DFT results

Formula; Case; Theory; Remark; Result
Ge; complex of an interstitial O atom and C on a lattice site (O(i)–C(Ge)), global-minimum configuration found for each charge state; DFT-HSE06; -; "change in formation energy at a hydrostatic volume change of -1.5% (charge 0) -105 meV; change in formation energy at a hydrostatic volume change of +1.5% (charge 0) 100 meV; change in formation energy at -2% biaxial strain in the (001) plane in the most favourable orientation (charge 0) -214 meV; change in formation energy at +2% biaxial strain in the (001) plane in the most favourable orientation (charge 0) 134 meV; change in formation energy at -1% strain under uniaxial stress along [110] in the most favourable orientation (charge 0) -86 meV; change in formation energy at +1% strain under uniaxial stress along [110] in the most favourable orientation (charge 0) -5 meV"
the reaction Ir(MeCp)* → Ir(cyclo[C(CH2)CHCHCHCH])* + H* on Ir(211); -; rev-vdW-DF2; this method puts whole depositions too far uphill; reaction energy (each species adsorbed separately) -0.97 eV